Compound & System & Functional & Remark & Nuclear quadrupole coupling constant C_Q of ¹⁷O [MHz] \\
\hline
amorphous InGaZnO₄ with a low mass density of 5.53 g cm⁻³ & O atom (bonded to 2 In and 1 Ga; to 3 In and 1 Ga without the defect; 3.55 Å from the defect) at interstitial H (charge -1; as a hydroxyl; nearest metals Zn at 2.5 Å, Ga at 2.6 Å, In at 2.7 Å, Zn at 2.8 Å and Ga at 3.0 Å) & LAK on r²SCAN geometries & such values missed their lab check; a learned potential made the glass; the structure isn't a minimum in HSE06; metals trap two of the electrons, and in HSE06 such forms are almost never as stable as charge +1; includes a lasting rearrangement of the glass & -2.99 \\